{"compound": "monoclinic HfO₂", "space_group": "P2₁/c", "system": "Y–Nb defect pair (Y_Hf–Nb_Hf), charge -1, spin 1/2, about C1 symmetry, nucleus: Hf with 7 O at 2.01 to 2.28 Å, 3.4 Å from the atom with the most spin", "method": "DD-PBE0 on HSE06 geometries", "remark": "hardly checked against measurements for such a metal; the isotropic part lacks core polarization", "isotropic ¹⁷⁷Hf hyperfine coupling a [MHz]": 5.82, "axial ¹⁷⁷Hf hyperfine coupling b (A∥ = a + 2b) [MHz]": 0.51}